Calculated properties

When AgSbF4 (P4/mmm) is calculated with LAK, the electron band mass is 0.50 m₀.
We ran AM05 on monoclinic Ti₂ZrBaO₇ (C2) and found that its electron band mass is 1.99 m₀.
We ran r2SCAN meta-GGA on Tl2NbSCl5 (I4mm) and found that its electron band mass is 1.51 m₀.
When Ti2P2O9 (P21/c) (-0.8% uniaxial strain along [010]) is calculated with DFT-LDA (remark: doubtful), the electron band mass is 4.46 m₀.
When Sr2CdSeO6 (Fm-3m) is calculated with DFT (PBEsol), the electron band mass is 0.21 m₀.
We ran DFT (PBEsol) on tetragonal Sn₂TiBaO₆ (P4mm) (remark: doubtful) and found that its electron band mass is 0.73 m₀.
When TiSi2O6 (C2) (+1.8% shear strain between [001] and [010]) is calculated with DFT-LDA (remark: doubtful), the electron band mass is 5.81 m₀.
We ran r2SCAN meta-GGA on tetragonal Sn₄GeTe₅ (I4) ((001) biaxial strain, ε = +3%) and found that its electron band mass is 0.22 m₀.
We ran OFR2 on monoclinic Sc₄SeSTe₄ (Pm) and found that its electron band mass is 0.55 m₀.
We ran SCAN on elpasolite CABB ((001) biaxial strain, ε = -1.2%) and found that its electron band mass is 0.29 m₀.
When hexagonal bismuth(III) oxide (P6₃mc) is calculated with TM, the electron band mass is 0.41 m₀.
When Cd4HfGeO8 (C2/m) is calculated with HLE16, the electron band mass is 0.34 m₀.